{"formula": "orthorhombic hafnium dioxide", "sg": "Pca21, No. 29", "case": "N in an interstitial position (N_i)", "xc": "HSE06", "remark": "a lower state may be missing; this method missed its lab check on levels", "zero-phonon line for electron capture in charge state 0 [eV]": 3.39, "Franck-Condon shift d_FC for capture of an electron by a center of charge 0 [eV]": 1.41, "emission maximum assuming radiative electron capture by a center of charge 0 [eV]": 1.98, "emission FWHM at 300 K for electron capture in charge state 0 [eV]": 0.80}
{"formula": "oxygen-vacancy–nitrogen complex near the interface of an amorphous SiO2 film on amorphous InGaZnO4", "case": "2.2 Å into the amorphous InGaZnO4 from interface 1", "xc": "TASK", "remark": "one site in one model; a metastable level in HSE06; the glass itself may hold the carrier; the same calculation in HSE06 missed its lab check", "ε(0/-1) − E_VBM, a-InGaZnO4 [eV]": 0.87}